Q: What does hybrid DFT (HSE06) give for a complex of N at an interstitial site and S replacing C in 4H-silicon carbide (4H polytype, charge 0, spin 1/2, on the hexagonal site of C, about C1 symmetry, nucleus: C with 4 Si at 1.86 to 1.90 Å, 1.86 Å from the atom with the most spin) (remark: this charge is never the stable one; rough, as it's sensitive to the k-mesh)?
A: The ¹³C isotropic hyperfine parameter a_iso is 27.2 MHz and the b(¹³C) (where A∥ = a + 2b) is 2.03 MHz.

Task: estimate the DD-PBE0 on HSE06 geometries result for a complex of an O substitutional and a B substitutional in diamond (carbon) (charge -2, spin 1/2, about C1 symmetry, nucleus: C with 4 C at 1.47 to 1.55 Å, 1.47 Å from the atom with the most spin, the higher in isotropic coupling's size of 2 such).
Answer: ¹³C isotropic hyperfine parameter a_iso -24.1 MHz, b(¹³C) (where A∥ = a + 2b) 1.03 MHz and atomic spin population (Voronoi partitioning) -0.003 electrons